Calculated properties

| Formula | Space group | System | Theory | Remark | Result |
|---|---|---|---|---|---|
| WRuO4(100) surface | No. 65 | 13.5 Å thick | DFT (PBEsol) | - | mean nearest-neighbour distance 1.916 Å; film thickness t from the outermost nuclear positions 13.41 Å; minimum distance between any two atoms 1.798 Å |
| InSn | - | thin (010)-oriented layer, ≈10-Å-thick layer, film plane {110} in the underlying cubic frame, outermost In exchanged for Al | DFT (PBEsol) | - | mean nearest-neighbour distance 2.938 Å; thickness d from the bottommost to the topmost atom 7.762 Å; substituent–host NN distance in the slab 2.809 Å |
| Mn2P(10-10) surface | No. 189 | 5.2 Å thick | DFT (PBEsol) | - | mean nearest-neighbour distance 2.268 Å; film thickness t from the outermost nuclear positions 3.809 Å; minimum distance between any two atoms 2.236 Å |
| matlockite PbFCl(100) surface | - | 10.2 Å thick | DFT (PBEsol) | - | mean nearest-neighbour distance 2.582 Å; film thickness t from the outermost nuclear positions 8.157 Å; minimum distance between any two atoms 2.276 Å |
| Heusler TiFe2Sn | Fm-3m | (110) surface, 10.5 Å film | DFT (PBEsol) | doubtful | mean nearest-neighbour distance 2.482 Å; film thickness t from the outermost nuclear positions 8.965 Å; minimum distance between any two atoms 2.380 Å |
| WMoN2 | P3m1 | (11-20) surface, 5.8 Å film | DFT (PBEsol) | - | mean nearest-neighbour distance 1.953 Å; film thickness t from the outermost nuclear positions 4.641 Å; minimum distance between any two atoms 1.913 Å |
| W2MoSi6 | I4/mmm | (110) surface, 9.1 Å film | DFT (PBEsol) | - | mean nearest-neighbour distance 2.523 Å; film thickness t from the outermost nuclear positions 6.905 Å; minimum distance between any two atoms 2.489 Å |
| omega-Ti(0001) surface | - | 7.5 Å thick | DFT (PBE) | - | mean nearest-neighbour distance 2.706 Å; film thickness t from the outermost nuclear positions 5.339 Å; minimum distance between any two atoms 2.640 Å |
| MoFeCuMg(110) surface | No. 99 | 5.6 Å thick | DFT (PBEsol) | - | mean nearest-neighbour distance 2.520 Å; film thickness t from the outermost nuclear positions 4.505 Å; minimum distance between any two atoms 2.346 Å |
| AlN(001) surface | No. 225 | 10.1 Å thick | DFT (r2SCAN) | - | mean nearest-neighbour distance 2.006 Å; film thickness t from the outermost nuclear positions 8.151 Å; minimum distance between any two atoms 1.991 Å |
| HfTi2N3 | P-3m1 | (10-10) surface, 5.4 Å film | DFT (PBE) | - | mean nearest-neighbour distance 1.959 Å; film thickness t from the outermost nuclear positions 4.179 Å; minimum distance between any two atoms 1.920 Å |
| α-quartz SiO2(0001) surface | - | 7.3 Å thick | DFT (PBEsol) | - | mean nearest-neighbour distance 1.586 Å; film thickness t from the outermost nuclear positions 6.443 Å; minimum distance between any two atoms 1.519 Å |
| Zn5S4Te | I-4m2 | (100) surface, 3.9 Å film | DFT-LDA | - | mean nearest-neighbour distance 2.244 Å; film thickness t from the outermost nuclear positions 7.876 Å; minimum distance between any two atoms 2.204 Å |
| ordered AlP0.8As0.2(11-20) surface | No. 160 | 7.8 Å thick | DFT-LDA | - | mean nearest-neighbour distance 2.333 Å; film thickness t from the outermost nuclear positions 6.551 Å; minimum distance between any two atoms 2.312 Å |
| MgCdZnO3(11-20) surface | No. 156 | 8.4 Å thick | DFT (PBE) | - | mean nearest-neighbour distance 1.981 Å; film thickness t from the outermost nuclear positions 7.276 Å; minimum distance between any two atoms 1.863 Å |
| CuSnP2(110) surface | No. 122 | 7.9 Å thick | DFT (PBE) | - | mean nearest-neighbour distance 2.310 Å; film thickness t from the outermost nuclear positions 6.606 Å; minimum distance between any two atoms 2.207 Å |
| LiGaS2(11-20) surface | No. 160 | 9.0 Å thick | DFT (PBE) | - | mean nearest-neighbour distance 2.345 Å; film thickness t from the outermost nuclear positions 7.888 Å; minimum distance between any two atoms 2.273 Å |
| ZnSnSb2 | I-42d | (110) surface, 8.9 Å film | DFT (r2SCAN) | - | mean nearest-neighbour distance 2.681 Å; film thickness t from the outermost nuclear positions 7.292 Å; minimum distance between any two atoms 2.612 Å |
| CdO(001) surface | No. 225 | 7.2 Å thick | DFT (PBE) | - | mean nearest-neighbour distance 2.378 Å; film thickness t from the outermost nuclear positions 4.771 Å; minimum distance between any two atoms 2.371 Å |
| CoNiAl2(110) surface | No. 123 | 4.1 Å thick | DFT (PBE) | - | mean nearest-neighbour distance 2.479 Å; film thickness t from the outermost nuclear positions 2.195 Å; minimum distance between any two atoms 2.476 Å |
| 6R-PbI2 | - | nanosheet, 2-layer stack | PBE+D3(BJ) | - | mean nearest-neighbour distance 3.242 Å; thickness d from the bottommost to the topmost atom 10.87 Å; average interlayer spacing 7.067 Å |
| PdAu(110) surface | No. 221 | 13.7 Å thick | DFT (PBE) | - | mean nearest-neighbour distance 2.780 Å; film thickness t from the outermost nuclear positions 11.42 Å; minimum distance between any two atoms 2.769 Å |
| ordered Sr0.5Ca0.5TiO3(100) surface | No. 121 | 8.2 Å thick | DFT (PBE) | - | mean nearest-neighbour distance 1.997 Å; film thickness t from the outermost nuclear positions 7.410 Å; minimum distance between any two atoms 1.766 Å |
| Sn2GeSeTe2(11-20) surface | No. 156 | 8.5 Å thick | DFT (PBEsol) | - | mean nearest-neighbour distance 2.775 Å; film thickness t from the outermost nuclear positions 6.746 Å; minimum distance between any two atoms 2.567 Å |